DFT results

Task: estimate the DFT-r2SCAN result for a Ga atom (bonded to 4 O; 3.89 Å from the defect) at an O vacancy holding one H (charge +1; as H on metal; the missing O was bonded to 3 Ga; nearest metals Ga at 1.9 Å, Ga at 2.2 Å, Ga at 2.6 Å, Ga at 2.7 Å and Ga at 2.9 Å) in amorphous Ga2O3 (remark: such values missed their lab check; a learned potential made the glass).
Answer: ⁷¹Ga NMR quadrupolar coupling parameter C_Q 21.0 MHz and quadrupole asymmetry parameter η 0.44

Q: What does HSE06 ΔSCF on r2SCAN geometries give for Al on Ti's site next to Y on Ti's site in anatase TiO2 in I41/amd (charge -2, atom: Al with 6 O at 1.85 to 1.94 Å, part of the defect) (remark: such values missed their lab check, which had only other elements)?
A: The Al 2p core-level shift with respect to Al_Ti in the -1 charge state is -0.21 eV.

Q: What does r2SCAN+rVV10 give for Ge-site Pt in ordered GeSe$_{0.25}$S$_{0.75}$ in P$\bar{1}$, triclinic (an ordered alloy, on the 2i site with 2 S + 1 Se neighbours at a mean 2.48 Å)?
A: The platinum Bader net charge at a total defect charge of +1 is 0.12 e, the platinum Bader net charge at a total defect charge of 0 is -0.02 e, the platinum Bader net charge at a total defect charge of -2 is -0.21 e and the platinum Bader net charge at a total defect charge of -4 is -0.52 e.

Task: estimate the PBEsol (partly with r2SCAN force constants) + T-matrix and Boltzmann transport result for interstitial N in 3C-SiC in F-43m (charge +1, 2 unpaired electrons, no free-carrier scattering, 1e20 defects/cm³) (remark: the same calculation in r2SCAN missed its lab check on dopants that give free carriers; the defect's scattering is probably a little low; leaves out scattering by the defect's spin or reorientation; from a small supercell, whose images affect the defect strongly).
Answer: average inverse relaxation time for phonon-defect scattering at 2 THz (force-constant change ΔK only) 0.63 ns⁻¹, average inverse relaxation time for phonon-defect scattering at 3 THz (force-constant change ΔK only) 5.0 ns⁻¹, average inverse relaxation time for phonon-defect scattering at 4 THz (force-constant change ΔK only) 40 ns⁻¹, average inverse relaxation time for phonon-defect scattering at 6 THz (force-constant change ΔK only) 86 ns⁻¹, average inverse relaxation time for phonon-defect scattering at 8 THz (force-constant change ΔK only) 75 ns⁻¹ and average inverse relaxation time for phonon-defect scattering at 12 THz (force-constant change ΔK only) 33 ns⁻¹